Task: estimate the PBEsol result for a (010) surface slab of Al2Ge2Sr3 (≈7 Å thick, Al → Ga substitution at the outermost Al sites).
Answer: mean distance to the nearest neighbour 2.833 Å, height between the outermost atoms 5.168 Å and distance from a replaced site to the nearest atom of the rest of the film 2.483 Å

Q: What does PBEsol give for a (010) surface slab of Cu5Sb (≈8 Å thick, Sb → As substitution at the outermost Sb sites)?
A: The mean distance to the nearest neighbour is 2.466 Å, the height between the outermost atoms is 5.622 Å and the distance from a replaced site to the nearest atom of the rest of the film is 2.440 Å.

Q: What does r2SCAN give for a (110)-oriented Au4Nb surface (I4/m) (film 9.0 angstroms in thickness)?
A: The mean distance to the nearest neighbour is 2.789 Å, the distance between the film's outermost nuclei is 7.939 Å and the shortest distance between two atoms is 2.768 Å.

Task: estimate the PBEsol result for a (100)-oriented AsBa2BiHg surface (Cmc2_1) (film 9.6 angstroms in thickness).
Answer: mean distance to the nearest neighbour 2.933 Å, distance between the film's outermost nuclei 7.417 Å and shortest distance between two atoms 2.627 Å

Task: estimate the r2SCAN result for a (001)-oriented Au2Cu surface (I4/mmm) (film 11.0 angstroms in thickness).
Answer: mean distance to the nearest neighbour 2.674 Å, distance between the film's outermost nuclei 9.321 Å and shortest distance between two atoms 2.664 Å

Task: estimate the r2SCAN result for a (110)-oriented CHf2N surface (P4/nmm) (film 11.4 angstroms in thickness).
Answer: mean distance to the nearest neighbour 2.213 Å, distance between the film's outermost nuclei 9.309 Å and shortest distance between two atoms 2.141 Å

Task: estimate the PBEsol result for the (001) surface of PdNi4 (C2/m) (5.3 Å film).
Answer: mean distance to the nearest neighbour 2.427 Å, distance between the film's outermost nuclei 4.158 Å and shortest distance between two atoms 2.414 Å

Task: estimate the r2SCAN result for a (010)-oriented Ca3Ge4Ir2 surface (C2/m) (film 8.6 angstroms in thickness).
Answer: mean distance to the nearest neighbour 2.593 Å, distance between the film's outermost nuclei 7.677 Å and shortest distance between two atoms 2.347 Å

Task: estimate the PBEsol result for a (111) surface slab of platinum (≈9 Å thick, Pt → Ni substitution at the outermost Pt sites).
Answer: mean distance to the nearest neighbour 2.544 Å, height between the outermost atoms 6.278 Å and distance from a replaced site to the nearest atom of the rest of the film 2.544 Å

Task: estimate the r2SCAN result for the (110) surface of TiVWMn (F-43m) (6.4 Å film).
Answer: mean distance to the nearest neighbour 2.534 Å, distance between the film's outermost nuclei 4.391 Å and shortest distance between two atoms 2.452 Å

Q: What does r2SCAN give for a (111)-oriented L12 Pt3Sn surface (Pm-3m) (film 11.6 angstroms in thickness)?
A: The mean distance to the nearest neighbour is 2.801 Å, the distance between the film's outermost nuclei is 9.656 Å and the shortest distance between two atoms is 2.758 Å.

Q: What does r2SCAN give for a (10-10)-oriented InScZr surface (P6_3/mmc) (film 8.6 angstroms in thickness)?
A: The mean distance to the nearest neighbour is 2.893 Å, the distance between the film's outermost nuclei is 7.281 Å and the shortest distance between two atoms is 2.874 Å.